Computed values

We ran r²SCAN on an In atom (neighbours O at 2.12, 2.12, 2.25, 2.27, 2.30 and 2.31 Å; nearest metal Zn at 3.10 Å; 5.13 Å from the defect) at an O vacancy (charge +1; the missing O was bonded to 1 In, 1 Ga and 1 Zn; nearest metals Ga at 2.0 Å, Zn at 2.2 Å, In at 2.3 Å, In at 2.9 Å and Zn at 3.2 Å) in amorphous InGaZnO_x (In/Ga/Zn molar ratio 2/1/3) (remark: not checked against measurements; a learned potential made the glass; this method's Ga and In couplings were 30 to 70% too small in two measured radicals; the isotropic part lacks core polarization; this form is never the stable one in HSE06) and found that its A_iso(¹¹⁵In) is 125 MHz, its smallest-magnitude eigenvalue of the In-115 hyperfine matrix is 122 MHz, its ¹¹⁵In A-tensor principal value (middle by absolute value) is 123 MHz and its largest-magnitude principal value of the ¹¹⁵In hyperfine tensor is 129 MHz. We ran ωB97M-V/SMD//B3LYP-D4 with 12 explicit outer waters on the aqueous equilibrium [Pd(H2O)4]²⁺ + SO4²⁻ ⇌ [Pd(SO4)(H2O)3] + H2O (ligand, in any protonation state: sulfate) (remark: this method missed its lab check; the method's mean absolute error on like measurements is 1.8 log units; a structure keeps a stray imaginary mode) and found that its log K for binding at 25 °C is 7.4 and its standard Gibbs free energy of reaction at 25 °C is -42.3 kJ/mol. We ran r2SCAN+rVV10 on the reaction Si-N + CH3OH → Si-OCH3 + H-N of one molecule with one Si-N bond in a-SiN:H ([H] = 20 at.%, cell composition Si44N62H26) (at one 1.76 Å bond picked as typical, with the attacked Si bonded to 4 N, and the leaving N to 3 Si at angles of 120° and 122° to the bond, at the transition state) (remark: the glass is a bond-switching model; the highest of 2 saddles; the attacked bond doesn't fully break; a higher saddle may lie on the way) and found that its net Bader charge of the silicon atom under attack is 3.09 e, its net atomic charge of the leaving N from Bader analysis is -2.06 e, its Bader charge q of the O from the incoming molecule is -1.32 e and its Bader charge on the transferred H atom is 0.48 e. When an ordered monolayer of the carboxylic acid C3H6O2 (R-COOH → RCOO* + H*, R = ethyl, H* on a surface anion) on bare (101) surface of anatase TiO2 (5.17 molecules per nm², 2 per cell) is calculated with optB88-vdW on rev-vdW-DF2 geometries (remark: this kind of calculation missed its lab check; such changes were mostly too negative; protons moved, so the layer isn't quite the equation's product), the work function change upon coating (vacuum level shift, no band bending) is -1.74 eV. We ran r²SCAN on H at the (10-13)[1-210] symmetric tilt grain boundary in hcp Ru (1.5 solute atoms per nm²) (remark: this method missed its lab check) and found that its impurity segregation energy at its preferred segregation site, relative to its preferred site in bulk ruthenium (negative if bound) is -0.24 eV. When a surface Al atom (bonded to 6 Ni and 4 Al, and to Cl of the adsorbate; level with the adsorbate-free surface's top heavy atom) beside reacted SiHCl3 (split into Cl2HSi (on Ni) and Cl (on Al and Ni)) on bare NiAl(110) (coverage 1.08 per nm²) is calculated with PBEsol ΔSCF on r2SCAN+rVV10 geometries (remark: its lab check passed, but had no case like this; its calibration, in a metal, may not carry over; other products may be lower), the binding energy Eb of the aluminum 2p3/2 level with respect to the Fermi energy after calibration to one experimental line is 72.95 eV. We ran scalar-relativistic r2SCAN on the silicon–yttrium neutral-atom pair in isolation (lowest electronic state found, spin-unrestricted) and found that its mean-square total spin ⟨S²⟩ at a distance of 0.2 Å is 0.76, its mean-square total spin ⟨S²⟩ at a distance of 0.25 Å is 0.75, its mean-square total spin ⟨S²⟩ at a distance of 0.3 Å is 0.75, its mean-square total spin ⟨S²⟩ at a distance of 0.35 Å is 0.75, its mean-square total spin ⟨S²⟩ at a distance of 0.4 Å is 0.75 and its mean-square total spin ⟨S²⟩ at a distance of 0.45 Å is 0.75. When a surface N atom (bonded to 3 Al, and to Al of the adsorbate; 1.8 Å below the adsorbate-free surface's top heavy atom) beside the adsorbed product of the step N-H* + AlBr3 → N-AlBr2* + HBr on AlN(10-10) fully covered with Al-NH2 and N-H groups (one NH2 per top Al, one H per top N) (coverage 1.08 per nm²) is calculated with PBEsol ΔSCF on r2SCAN+rVV10 geometries (remark: its lab check passed, but had no case like this; the product may have lower forms), the N 1s XPS binding energy referred to the vacuum level of the surface before adsorption and calibrated to a single measured peak is 400.85 eV and the N 1s core-level shift with respect to the substrate line is -0.09 eV. When polar orthorhombic (Pca21) Hf0.5Zr0.5O2 with Be on 3.12% of the cation sites and compensating vacancies on 1.56% of the O sites ((001) film at 0% biaxial strain, one quasi-random Zr16Hf15BeO63 cell, single domain, axis 1 the long one and 3 along the polarization as counted from fluorite) is calculated with r2SCAN+rVV10 (remark: not checked against measurements), the effective thin-film piezoelectric coefficient d33,f (substrate-clamped, along the surface normal) is -3.67 pm/V. When HF2⁻ attack on a Si(OSiH3)3-OH cluster representing SiO2 with Si–O bond rupture in aqueous medium (3 further explicit waters, etchant at 1 mol/L, associative path) is calculated with B3LYP-D4/C-PCM (remark: this method missed its lab check), the G(top) − G(bottom) at 25 °C for the two points that set the ωB97M-V barrier is 63.3 kJ/mol. When CF2 adsorbed on the hydroxylated bixbyite In2O3 (111) surface (3.4 bridging OH nm⁻²) (coverage 0.56 per nm², intact) is calculated with r2SCAN+rVV10 (remark: not checked against measurements; electrons probably enter the slab's conduction band, so it's sensitive to the cell and method; a lower structure may have been missed; a bond of the surface opens), the binding energy to the surface (negative if bound) is -2.38 eV. We ran r2SCAN+rVV10//rev-vdW-DF2 on CH3F* → CH3* + F* on the Si-terminated CoSi2(111) surface (remark: the same calculation in rev-vdW-DF2 missed its lab check; only an estimate, as no saddle converged) and found that its forward activation barrier from the adsorbed reactant is 0.19 eV and its apparent activation energy relative to the gas-phase reactant is -0.01 eV.